First-principles data

| Crystal | Space group | System | Functional | Remark | Result |
|---|---|---|---|---|---|
| VGe2W3 | P4/mmm | - | r²SCAN | without LO-TO splitting | highest Γ-point phonon frequency 335 cm^-1 |
| In2ZrF6 | C2/m | +2% uniaxial strain along [100] | HISS | - | theoretical lowest direct bandgap 4.105 eV |
| Mn₃WB₈ | Fmmm | - | HISS | - | theoretical band gap 0.00 eV |
| GePtO₄ | I4₁md | - | HSE | - | theoretical lowest direct bandgap 2.886 eV |